Calculated properties

Rb₃BaHTe₂ (I4mm) (element: Ba) was studied in r²SCAN, harmonic, where its lowest ω_opt(Γ) (r2SCAN, negative if imaginary) equals 40 cm^-1, its ω_max(Γ) (r2SCAN, no LO-TO splitting) equals 733 cm^-1, its lowest wavenumber of the cell-doubling phonons calculated with r2SCAN (negative if imaginary) equals 23 cm^-1, its largest imaginary phonon frequency (r2SCAN, given as negative, 0 if none) equals 0 cm^-1, its maximum phonon energy ħω_max (r²SCAN) equals 787 cm^-1 and its r2SCAN phonon frequency averaged over all modes equals 164 cm^-1.
KMgBi (P4/nmm) (element: K) was studied in r²SCAN, harmonic, where its lowest ω_opt(Γ) (r2SCAN, negative if imaginary) equals 58 cm^-1, its ω_max(Γ) (r2SCAN, no LO-TO splitting) equals 252 cm^-1, its lowest wavenumber of the cell-doubling phonons calculated with r2SCAN (negative if imaginary) equals 20 cm^-1, its largest imaginary phonon frequency (r2SCAN, given as negative, 0 if none) equals 0 cm^-1, its maximum phonon energy ħω_max (r²SCAN) equals 256 cm^-1 and its r2SCAN phonon frequency averaged over all modes equals 122 cm^-1.